compound, symmetry, case, functional, remark, γ_surf [J/m²]
Mo2Ta, P4/mmm, "(110) surface plane, 9.0 Å film", HISS, doubtful: it includes the strain energy of another functional's geometry, 3.32
AlCoCu, P21/m, "(100) surface plane, 15.4 Å film", vdW-DF-cx, doubtful: it includes the strain energy of another functional's geometry, 2.04
Cu8Se, I4/mmm, "(100) surface plane, 3.9 Å film", r2SCAN, -, 1.66
Pb2O3, Pnma, "(001) surface, 5.9 Å film", SevenNet-l3i5 (machine-learned potential), -, 0.35